* BPSG (Si<sub>28</sub>B<sub>6</sub>P<sub>4</sub>O<sub>75</sub> model, Si:B:P = 14:3:2), reaction B-O + HF → B-F + H-O of one molecule with one B-O bond, one typical scissile bond of 1.36 Å, first coordination shell of the attacked B: 3 O, of the leaving O: 1 B and 1 Si subtending 124°: PBE0-D3(BJ) on r2SCAN+rVV10 geometries (remark: the same calculation in r2SCAN+rVV10 missed its lab check on reaction energies; the glass is a bond-switching model; the attacked bond doesn't fully break) reaction energy (from the free gas and the empty glass, negative if favourable) -0.15 eV